Computed values

rev-vdW-DF2 predicts that the MoF6* + B* → MoF5* + BF* step on the (110) surface of Mo (remark: this method puts whole depositions too far uphill; an adsorbed state has a lower form, perhaps behind a barrier) has a reaction energy for separately adsorbed reactants and products of -2.25 eV.

rev-vdW-DF2 predicts that CHCCHCC(a) → CCHCC(a) + CH(a) on the ruthenium (0001) surface (remark: not checked against measurements) has a reaction energy for separately adsorbed reactants and products of 0.07 eV.